At the transition-state theory on rev-vdW-DF2//r2SCAN+rVV10 (no better than guessing on published processes) level, the initial uptake of HfCl4 after the inhibitor 3-hexyne (100 Pa; a full layer wherever it stays) on uncovered W(110) vs. NH2/NH-terminated amorphous Si3N4 (4.3 and 4.3 per nm² respectively) (p_precursor = 10 Pa) (remark: this method missed its lab check on sticking probabilities; first steps on ideal surfaces, not a film's selectivity; one patch of a glass that a learned potential made; the limits are for a further step that takes 1 s or no time; the slab has a lower form; this approach missed its lab check on selectivity; uptake on Si3N4 may be too high; uptake on W(110) may be too low) shows a lower limit of log10 of the uptake rate on W(110) over that on Si3N4 (150 °C) of -29.6, a lower limit of log10 of the uptake rate on W(110) over that on Si3N4 (250 °C) of -27.4, a lower limit of log10 of the uptake rate on W(110) over that on Si3N4 (350 °C) of -25.8, a upper limit of log10 of the uptake rate on W(110) over that on Si3N4 (150 °C) of -21.0, a upper limit of log10 of the uptake rate on W(110) over that on Si3N4 (250 °C) of -18.0 and a upper limit of log10 of the uptake rate on W(110) over that on Si3N4 (350 °C) of -15.9.